Calculated properties

| Crystal | Symmetry | System | Method | Remark | Result |
|---|---|---|---|---|---|
| Co6Nb6Ta | No. 166 | - | HSE06 hybrid DFT | doubtful: it includes the strain energy of another functional's geometry | ΔE_f 0.1 eV per atom |
| Ni2GdO4 | No. 88 | cobalt at the nickel position, substituted fraction x = 1/8 | HSE06 hybrid DFT | - | total spin magnetic moment of the cell 33 μ_B; largest local spin magnetic moment μ_spin 6.944 μ_B |